Calculated properties

PBEsol+D3(BJ)-ATM run on KLaHf2O6 in P4/mmm finished: lowest zone-center optical phonon frequency (negative if imaginary) = -56.50 cm-1
DFT-LDA run on In2PSb in R3m finished: lowest zone-center optical phonon frequency (negative if imaginary) = 40.17 cm-1
PET-OMAD-S (machine-learned potential) run on alpha′-Ag3In in Pm-3m finished: lowest zone-center optical phonon frequency (negative if imaginary) = 89.96 cm-1
DFT (PBE) run on Cu2InGaO4 in P-3m1, +2.4% biaxial strain parallel to (0001), zero out-of-plane strain finished: lowest zone-center optical phonon frequency (negative if imaginary) = 45.78 cm-1
DFT (PBE) run on YTaC2 in R-3m finished: lowest zone-center optical phonon frequency (negative if imaginary) = 133.0 cm-1
PET-OMAD-S (machine-learned potential) run on Ga2AlAs3 in Imm2, uniaxial [010] strain of +3% finished: lowest zone-center optical phonon frequency (negative if imaginary) = 73.12 cm-1
PET-OMat-S (machine-learned potential) run on ordered PbSi0.5Ge1.5 in Cm finished: lowest zone-center optical phonon frequency (negative if imaginary) = 34.29 cm-1
MEAM (force field) run on TiN, uniaxial [111] strain of +0.75% finished: lowest zone-center optical phonon frequency (negative if imaginary) = 541.4 cm-1
PET-OMAD-S (machine-learned potential) run on PbSi5 in P2/m finished: lowest zone-center optical phonon frequency (negative if imaginary) = 33.47 cm-1
PET-MAD-S 1.6 (machine-learned potential) run on NaCsGeCl6 in F-43m finished: lowest zone-center optical phonon frequency (negative if imaginary) = 27.90 cm-1
DFT (PBE) run on AlBNP in P3m1, -3% biaxial strain parallel to (0001), zero out-of-plane strain finished: lowest zone-center optical phonon frequency (negative if imaginary) = 183.1 cm-1, average high-frequency dielectric constant = 7.412, mean long-wavelength refractive index = 2.723
PET-OMat-S (machine-learned potential) run on ordered TiSi0.5Ge0.5 in P2/m, uniaxial [100] strain of -2.4% finished: lowest zone-center optical phonon frequency (negative if imaginary) = 94.38 cm-1